DFT results

## trigonal Ge8SiC7 [P3m1], biaxially strained by +1.6% in the (0001) plane
r2SCAN+rVV10 results
(0001) out-of-plane strain: -0.189 %